DFT results

According to r²SCAN+rVV10, a parallel bilayer of CdCl2 on GaSe with its upper layer shifted 1/6 of the cell's long diagonal from AbbA AbC stacking (sites lettered from the bottom, anions in capitals, strained to a common lattice, AbbA BcA is at 1/3) (remark: not checked against measurements) has an E − E(AbbA BcA) of 37.63 meV per unit cell, a distance from the top atomic plane of the lower layer to the bottom atomic plane of the upper layer of 3.542 Å and an electrostatic potential step Δφ across the slab (vacuum above minus below) of 28.5 mV.